Calculated properties

When CrWPt8Pd2 (No. 69) is calculated with DFT-LDA (remark: doubtful: it includes the strain energy of another functional's geometry), the mixing enthalpy with respect to Pmmm WPt4Pd and Pmmm CrPt4Pd is -9.583 meV/atom.